Computed values

With HSE06 ΔSCF on r²SCAN geometries, we obtain for the magnesium-lithium pair ($\mathrm{Mg_{Zn}}$–$\mathrm{Li_{i}}$) in wurtzite ZnO in P6$_{3}$mc (charge +1, atom: O with 1 Li at 1.93 Å, 1 Mg at 2.00 Å and 3 Zn at 2.03 to 2.06 Å, 1.9 Å from the defect) (remark: such values missed their lab check) an O 1s core-electron binding energy shift (ΔCEBE) relative to the pristine lattice of 0.58 eV.